Computed values

## Al₂O₃ film on a cation-terminated (001) In₀.₅Ga₀.₅As substrate, O atom (bonded to 3 Al at 1.79 to 1.89 Å; 2.8 Å from the defect's centre; 2.6 Å into the amorphous Al2O3 from the interface) at an O vacancy (charge 0; 0.8 Å into the amorphous Al2O3 from the interface) in a stack
r2SCAN ΔSCF on HSE06 geometries results
remark: atoms' shifts narrowly missed their lab check; one small model of the interface; the alloy is an ordered stand-in; atoms move off their sites
O 1s binding energy shift with respect to the same atom without the defect: 0.10 eV

## amorphous Ga-Zn oxide (Ga:Zn = 2:1), O atom (neighbours Ga at 1.86 Å (which has 4 O), Zn at 1.91 Å (4 O), Zn at 1.91 Å (4 O); 2.39 Å from the defect) at an O vacancy holding one H (charge +1; as H on metal; the missing O was bonded to 2 Ga and 2 Zn; nearest metals Zn at 1.9 Å, Ga at 1.9 Å, Zn at 2.4 Å, Ga at 2.4 Å and Zn at 3.4 Å)
r2SCAN ΔSCF results
remark: not checked against measurements; a learned potential made the glass; without the cell's charged background, about 0.2 eV higher per unit of positive charge
O 1s core-level shift (CLS) from the mean O binding energy in the pristine film: -0.34 eV

## film of HfO₂ on SiO₂-covered Si(001), O atom (bonded to 1 Si at 1.72 Å and 2 Hf at 2.03 to 2.17 Å; 1.9 Å from the defect's centre; 0.3 Å into the amorphous SiO2 from the SiO2/HfO2 interface nearest the channel's upper face) at an O vacancy (charge +2; 0.5 Å into the amorphous SiO2 from the SiO2/HfO2 interface nearest the channel's upper face) in a stack
r2SCAN ΔSCF on HSE06 geometries results
remark: atoms' shifts narrowly missed their lab check; one small model of the interface; includes a wider rearrangement of the stack; the defect has rebonded away from its first site; a final state kept from drawing electrons into an empty level
O 1s core-level shift relative to the mean binding energy inside the defect-free amorphous SiO₂ on the channel's upper face: 0.93 eV

## a-In–Ga–Zn–O with cation ratio In:Ga:Zn = 2:3:1, O atom (neighbours Ga at 1.90 Å (which has 4 O), Zn at 2.03 Å (4 O), In at 2.08 Å (4 O), In at 2.41 Å (5 O); 2.58 Å from the defect) at an O vacancy (charge +2; the missing O was bonded to 4 In; nearest metals In at 2.0 Å, In at 2.3 Å, In at 2.3 Å, In at 2.4 Å and Ga at 3.8 Å)
r2SCAN ΔSCF results
remark: not checked against measurements; a learned potential made the glass; includes a lasting rearrangement of the glass; without the cell's charged background, about 0.2 eV higher per unit of positive charge
O 1s core-level shift (CLS) from the mean O binding energy in the pristine film: 0.79 eV

## clean hexagonal La₂O₃(0001), surface O atom (bonded to 3 La, and to Si of the adsorbate; 0.6 Å above the adsorbate-free surface's top heavy atom) beside reacted SiHCl3 (split into Cl2HSi (on La and O) and Cl (on La)), adsorption density 0.83 nm⁻²
HSE06 ΔSCF on r2SCAN+rVV10 geometries results
remark: its lab check passed, but had no case like this; the substrate's O line converged slowly; other products may be lower; a little less sure, as it converged slowly
oxygen 1s core-electron binding energy shift (ΔCEBE) from the same level in the substrate: 2.69 eV

## amorphous HfO2 on amorphous In2O3, O atom (bonded to 2 Hf at 2.02 to 2.06 Å and 1 In at 2.04 Å; 3.1 Å from the defect's centre; 1.2 Å into the amorphous HfO2 from the interface) at interstitial H (charge +1; 1.0 Å into the amorphous In2O3 from the interface) in a stack
HSE06 ΔSCF results
remark: atoms' shifts narrowly missed their lab check; one small model of the interface; includes this model's interface dipole
O 1s chemical shift from the average binding energy in the bulk-like region of the amorphous In₂O₃ in the absence of the defect: 0.41 eV

## amorphous In₃GaZn₂O₈ capped with amorphous Al₂O₃, O atom (bonded to 1 Zn at 1.92 Å and 2 In at 2.03 to 2.12 Å; 2.9 Å from the defect's centre; 5.9 Å into the amorphous In3GaZn2O8 from the interface) at an O vacancy with added N (charge +1; 7.0 Å into the amorphous In3GaZn2O8 from the interface) in a stack
PBEsol ΔSCF on HSE06 geometries results
remark: atoms' shifts narrowly missed their lab check; one small model of the interface; includes a wider rearrangement of the stack
O 1s binding energy shift with respect to the same atom without the defect: 0.01 eV
O 1s initial-state shift referenced to the same atom without the defect: -0.10 eV
O 1s chemical shift due to final-state effects, relative to the same atom in the defect-free system: 0.11 eV

## a-In–Ga–Zn–O with cation ratio In:Ga:Zn = 4:1:1, O atom (of a hydroxyl; neighbours In at 2.16 Å (which has 6 O), In at 2.32 Å (6 O), In at 2.48 Å (6 O); H at 0.983 Å; 0.98 Å from the defect) at interstitial H (charge -1; as a hydroxyl; nearest metals In at 2.5 Å, In at 2.5 Å, Zn at 2.5 Å, In at 2.8 Å and In at 3.0 Å)
LAK ΔSCF on r2SCAN geometries results
remark: a learned potential made the glass; metals trap two of the electrons, and in HSE06 such forms are almost never as stable as charge +1; includes a lasting rearrangement of the glass; without the cell's charged background, about 0.2 eV higher per unit of positive charge
O 1s core-level shift (CLS) from the mean O binding energy in the pristine film: 1.25 eV

## indium zinc oxide (amorphous, 2 In per 1 Zn), O atom (neighbours In at 2.08 Å (which has 6 O), In at 2.10 Å (5 O), In at 2.23 Å (3 O); 2.43 Å from the defect) at an O vacancy with one H 3.1 Å away (charge -1; as H on metal; the missing O was bonded to 3 In; the metals nearest to the vacant site are In at 1.5 Å, In at 2.1 Å, In at 2.4 Å, Zn at 2.4 Å and In at 3.6 Å)
r2SCAN ΔSCF results
remark: not checked against measurements; a learned potential made the glass; it may ionize in a larger cell; metals trap two of the electrons, and in HSE06 such forms are almost never as stable as charge +1; includes a lasting rearrangement of the glass; without the cell's charged background, about 0.2 eV higher per unit of positive charge
O 1s core-level shift (CLS) from the mean O binding energy in the pristine film: -0.68 eV

## amorphous Al2O3 on amorphous InGaZnO4, O atom (bonded to 1 H at 0.97 Å, 1 Zn at 2.04 Å and 2 In at 2.27 to 2.36 Å; bonded to the added H; 7.0 Å into the amorphous InGaZnO4 from the interface) at an O vacancy with added 2 H (charge +4; 6.3 Å into the amorphous InGaZnO4 from the interface) in a stack
PBEsol ΔSCF on HSE06 geometries results
remark: atoms' shifts narrowly missed their lab check; one small model of the interface; includes a wider rearrangement of the stack; an unsure alignment; the passivant doesn't stay bonded at the defect
O 1s chemical shift from the average binding energy in the bulk-like region of the amorphous InGaZnO₄ in the absence of the defect: 1.83 eV
O 1s core-level shift in the initial-state approximation, relative to the average for atoms inside the amorphous InGaZnO₄ in the absence of the defect: 1.21 eV
core-hole screening part of the oxygen 1s XPS peak shift from the mean position inside the defect-free amorphous InGaZnO₄ layer: 0.62 eV

## indium gallium oxide (amorphous, 1 In per 5 Ga), O atom (of those within 4 Å) whose 1s level changes most at an O vacancy holding one H (charge +1)
HSE06 ΔSCF on r2SCAN geometries results
remark: not checked against measurements; a learned potential made the glass; without the cell's charged background, about 0.2 eV higher per unit of positive charge; some sites aren't minima in HSE06; some sites include a lasting rearrangement of the glass
mean shift in O 1s core-electron binding energy (ΔCEBE) across 24 sites, measured from the oxygen average in the defect-free film: 0.28 eV
minimum ΔEB(O 1s) over 24 sites, referenced to the mean for O in the defect-free film: -0.50 eV
highest O 1s core-level shift among 24 sites, relative to the mean O 1s binding energy of the defect-free film: 0.91 eV
ΔEB(O 1s) relative to the O average in the defect-free film (mean of the 11 sites coordinated to 3 Ga): 0.27 eV
chemical shift of the O 1s binding energy with respect to its average in the defect-free film, averaged over the 10 O atoms bound to 1 In and 2 Ga: 0.29 eV

## amorphous HfO2 on amorphous Al2O3, O atom (bonded to 3 Hf at 2.05 to 2.14 Å; 5.1 Å from the defect's centre; 5.8 Å into the amorphous HfO2 from the other interface) at an O vacancy (charge 0; 5.1 Å into the amorphous HfO2 from the interface) in a stack
r2SCAN ΔSCF on HSE06 geometries results
remark: atoms' shifts narrowly missed their lab check; one small model of the interface
O 1s binding energy shift with respect to the same atom without the defect: -0.04 eV

## amorphous InGaZn₄O₇ capped with amorphous Al₂O₃, O atom (bonded to 3 Al at 1.77 to 1.79 Å; 1.7 Å from the defect's centre; 3.7 Å into the amorphous Al2O3 from the interface) at an O vacancy with added H (charge +3; 3.7 Å into the amorphous Al2O3 from the interface) in a stack
PBEsol ΔSCF on HSE06 geometries results
remark: atoms' shifts narrowly missed their lab check; one small model of the interface; includes a wider rearrangement of the stack; atoms move off their sites; the passivant doesn't stay bonded at the defect; a lower structure may be missing
O 1s binding energy shift with respect to the same atom without the defect: 1.36 eV
O 1s initial-state shift referenced to the same atom without the defect: 1.34 eV
O 1s chemical shift due to final-state effects, relative to the same atom in the defect-free system: 0.02 eV

## SiO₂ on the basal planes of 4H-SiC, O atom (bonded to 1 Si at 1.59 Å and 1 Sb at 1.94 Å with an angle of 142°; bonded to the added Sb; 4.8 Å into the amorphous SiO2 from the interface at the Si face (0001) of 4H-SiC) at a Si dangling bond (backed by three O) with Sb in place of the Si (charge 0; 4.8 Å into the amorphous SiO2 from the interface at the Si face (0001) of 4H-SiC) in a stack
HSE06 ΔSCF results
remark: atoms' shifts narrowly missed their lab check; one small model of the interface
O 1s chemical shift from the average binding energy in the bulk-like region of the amorphous SiO₂ in the absence of the defect: -1.22 eV

## pristine Al(111), O atom (in C4H10AlO; bonded to C and Al, and to Al of the surface) of the adsorbed product of the step AlMe2(OiPr) → AlMe(OiPr)* + Me*, adsorption density 0.91 nm⁻²
r2SCAN ΔSCF on r2SCAN+rVV10 geometries results
remark: not checked against measurements; the product may have lower forms
core-level O 1s binding-energy shift (relative to O bonded to C and Al in gaseous AlMe2(OiPr), after adding the adsorbate-free surface's work function): -0.50 eV
initial-state part of the O 1s shift (relative to O bonded to C and Al in gaseous AlMe2(OiPr), after adding the adsorbate-free surface's work function): 1.95 eV
final-state (screening) part of the O 1s shift (relative to O bonded to C and Al in gaseous AlMe2(OiPr), after adding the adsorbate-free surface's work function): -2.45 eV

## pristine monoclinic HfO₂(1̄11), O atom (bonded to C, and to Hf of the surface) of intact adsorbed EtCOOH, adsorption density 0.76 nm⁻²
HSE06 ΔSCF on r2SCAN+rVV10 geometries results
remark: not checked against measurements; at best metastable, as a reacted form is lower; a bond of the surface opens
O 1s core-electron binding-energy shift relative to molecular propanoic acid in the gas phase, O bound to C: -1.69 eV

## indium gallium oxide (amorphous, 3 In per 1 Ga), O atom (neighbours Ga at 1.98 Å (which has 4 O), Ga at 2.08 Å (5 O), In at 2.24 Å (5 O), In at 2.29 Å (5 O); 2.19 Å from the defect) at an O vacancy (charge +2; the missing O was bonded to 2 In and 1 Ga; nearest metals In at 2.3 Å, Ga at 2.3 Å, In at 2.4 Å, Ga at 3.2 Å and In at 3.4 Å)
r2SCAN ΔSCF results
remark: not checked against measurements; a learned potential made the glass; includes a lasting rearrangement of the glass; without the cell's charged background, about 0.2 eV higher per unit of positive charge
O 1s core-level shift (CLS) from the mean O binding energy in the pristine film: 0.59 eV

## indium gallium oxide (amorphous, 1 In per 2 Ga), O atom (neighbours Ga at 1.89 Å (which has 4 O), Ga at 1.91 Å (4 O), Ga at 1.92 Å (4 O); 1.83 Å from the defect) at an O vacancy holding one H (charge +1; as H on metal; the missing O was bonded to 1 In and 3 Ga; nearest metals Ga at 1.9 Å, Ga at 1.9 Å, Ga at 2.2 Å, In at 2.3 Å and Ga at 3.4 Å)
HSE06 ΔSCF on r2SCAN geometries results
remark: not checked against measurements; a learned potential made the glass; without the cell's charged background, about 0.2 eV higher per unit of positive charge
O 1s core-level shift (CLS) from the mean O binding energy in the pristine film: 1.07 eV

## amorphous In-Zn oxide (In:Zn = 1:3), O atom (of a hydroxyl; neighbours Zn at 1.99 Å (which has 4 O), Zn at 1.99 Å (4 O), Zn at 1.99 Å (4 O); H at 1.033 Å; 1.03 Å from the defect) at interstitial H (charge +1; as a hydroxyl; nearest metals Zn at 2.4 Å, Zn at 2.4 Å, Zn at 2.5 Å, Zn at 2.5 Å and In at 3.0 Å)
LAK ΔSCF on r2SCAN geometries results
remark: a learned potential made the glass; includes a lasting rearrangement of the glass; without the cell's charged background, about 0.2 eV higher per unit of positive charge
O 1s core-level shift (CLS) from the mean O binding energy in the pristine film: 1.03 eV

## a-In–Ga–Zn–O with cation ratio In:Ga:Zn = 2:1:2, O atom (neighbours Ga at 1.85 Å (which has 4 O), Zn at 1.86 Å (3 O), Zn at 1.92 Å (4 O); 3.38 Å from the defect) at an O vacancy holding one H (charge +1; as H on metal; the missing O was bonded to 2 In and 1 Zn; nearest metals In at 2.1 Å, Zn at 2.5 Å, Zn at 2.6 Å, In at 2.7 Å and Zn at 3.2 Å)
HSE06 ΔSCF on r2SCAN geometries results
remark: not checked against measurements; a learned potential made the glass; without the cell's charged background, about 0.2 eV higher per unit of positive charge
O 1s core-level shift (CLS) from the mean O binding energy in the pristine film: -0.17 eV

## OCH₃-terminated α-cristobalite SiO₂(101) (4.9 OCH₃/nm²), O atom (in CO; bonded to C) of reacted CO (turned into C2H3O (with CH3 from the slab, on O)), adsorption density 0.61 nm⁻²
HSE06 ΔSCF on r2SCAN+rVV10 geometries results
remark: not checked against measurements; other products may be lower
ΔBE(O 1s) vs. O bonded to C in CO(g): -6.02 eV

## amorphous Al₂O₃ capped with amorphous ZrO₂, O atom (bonded to 3 Al at 1.73 to 1.88 Å; 1.8 Å from the defect's centre; 4.8 Å into the amorphous Al2O3 from the interface) at an O vacancy (charge +2; 4.2 Å into the amorphous Al2O3 from the interface) in a stack
PBEsol ΔSCF on HSE06 geometries results
remark: atoms' shifts narrowly missed their lab check; one small model of the interface; includes a wider rearrangement of the stack; includes this model's interface dipole
O 1s chemical shift from the average binding energy in the bulk-like region of the amorphous ZrO₂ in the absence of the defect: 1.40 eV
O 1s core-level shift in the initial-state approximation, relative to the average for atoms inside the amorphous ZrO₂ in the absence of the defect: 0.09 eV
core-hole screening part of the oxygen 1s XPS peak shift from the mean position inside the defect-free amorphous ZrO₂ layer: 1.31 eV

## amorphous ZrO2 between Pt(111) electrodes, O atom (bonded to 3 Zr at 2.04 to 2.16 Å; 4.5 Å into the amorphous ZrO2 from the electrode's outer plane) in a stack
PBEsol ΔSCF on r2SCAN geometries results
remark: atoms' shifts narrowly missed their lab check; one small model of the interface; the shift's zero is unsure by a few tenths of an eV
O 1s binding energy shift relative to the average in amorphous ZrO₂ at 3 to 5.5 Å from the metal: 0.11 eV
initial-state term of ΔEB(O 1s) relative to the mean EB at 3–5.5 Å from the metal in the a-ZrO₂: -0.05 eV
final-state contribution to the O 1s core-level shift relative to the mean line in amorphous ZrO₂ 3 to 5.5 Å from the metal: 0.16 eV

## hafnon (HfO₄Si), Hᵢ–Si_Hf complex, charge -1, atom: O with 1 Si at 1.58 Å and 1 Hf at 2.06 Å, 1.8 Å from the defect
HSE06 ΔSCF on r2SCAN geometries results
remark: such values missed their lab check
O 1s core-level shift (CLS) referenced to the ideal bulk crystal: -1.66 eV